{"compound": "GaTaO4", "space_group": "C2/m", "system": "(001)-oriented surface, 19.1 Å slab", "method": "DFT-PBEsol", "surface formation energy [J m⁻²]": 0.52}
{"compound": "Al2TeSe4", "space_group": "I4/m", "system": "(100)-oriented surface, 11.2 Å slab", "method": "r²SCAN+D4", "electron affinity (EA) [eV]": 4.83}
{"compound": "AuAl8", "space_group": "I4/mmm", "system": "(001)-oriented surface, 6.0 Å slab", "method": "DFT-PBEsol", "surface formation energy [J m⁻²]": 1.08}
{"compound": "GaVO4", "space_group": "P2/c", "method": "DFT-PBEsol", "mean atomic volume [Å3/atom]": 9.6}